1. MnFe3Co2Ni10 (Pmm2), close pair: GGA-PBEsol minimum distance between the two cobalt atoms 2.479 Å